At the optB86b-vdW level, rhombohedral intermetallic BaRh2In (R-3m) shows a DOS within ~0.2 eV of EF of 0.774 states/eV per atom and a ⟨vF⟩ of 3.511 10⁵ m/s.